compound & symmetry & case & method & remark & lattice thermal conductivity κ$_L$ at 200 K [W/m-K] & lattice thermal conductivity κ$_L$ at 400 K [W/m-K] & lattice thermal conductivity κ$_L$ at 600 K [W/m-K] \\
\hline
corundum (aluminum(III) oxide) & - & Si substitutional on O, q = +4, Si relaxed off-site to a vacancy–interstitial-like geometry, no electron–phonon scattering, defect density 1e20 cm⁻³, isotropic average & HSE06 (partly with r2SCAN force constants) + T-matrix and Boltzmann transport & the same calculation in r2SCAN missed its lab check on dopants that give free carriers; the defect's scattering is probably a little low & 37.3 & 18.5 & 13.2 \\
3C-SiC & F-43m & Ba on C's site, charge +4, no free-carrier scattering, 1e20 defects/cm³ & HSE06 (partly with r2SCAN force constants) + T-matrix and Boltzmann transport & the same calculation in r2SCAN missed its lab check on dopants that give free carriers; the defect's scattering is probably a little low; from a small supercell, whose images affect the defect strongly & 177 & 129 & 101 \\
InP (indium monophosphide) & - & Ge substitutional on P, defect charge -1, concentration 1e20 cm⁻³, carrier-phonon scattering not included & r2SCAN + T-matrix and Boltzmann transport & this method missed its lab check on dopants that give free carriers; the defect's scattering is probably a little low & 52.8 & 27.5 & 17.9 \\
zinc-blende GaP & F-43m & B on Ga's site, neutral, 1e20 defects/cm³ & r2SCAN + T-matrix and Boltzmann transport & this method missed its lab check & 86.9 & 47.1 & 32.0 \\
rhombohedral ZnInGaO$_4$ (IGZO) & R3m & Sb substitutional on Zn, ordered host, defect charge +3, defect density 1E20/cm³, carrier scattering of phonons omitted, direction-averaged & r2SCAN + T-matrix and Boltzmann transport & this method missed its lab check on dopants that give free carriers; the defect's scattering is probably a little low; the real, disordered material conducts heat much less well & 28.0 & 13.5 & 9.15 \\
GaAs (gallium monoarsenide) & - & W substitutional on Ga, q = +1, S = 2/2, without phonon–carrier scattering, n$_{def}$ = 1×10²⁰ cm⁻³ & r2SCAN + T-matrix and Boltzmann transport & this method missed its lab check on dopants that give free carriers; the defect's scattering is probably a little low; leaves out scattering by the defect's spin or reorientation & 35.9 & 20.5 & 14.3 \\
BN & F-43m & Si on N's site, charge -1, no free-carrier scattering, 1e20 defects/cm³ & r2SCAN + T-matrix and Boltzmann transport & this method missed its lab check on dopants that give free carriers; the defect's scattering is probably a little low & 999 & 360 & 273 \\
wurtzite AlN & P63mc & interstitial Mg, charge +2, no free-carrier scattering, 1e20 defects/cm³, averaged over directions & HSE06 (partly with r2SCAN force constants) + T-matrix and Boltzmann transport & the same calculation in r2SCAN missed its lab check on dopants that give free carriers; the defect's scattering is probably a little low & 304 & 135 & 91.0 \\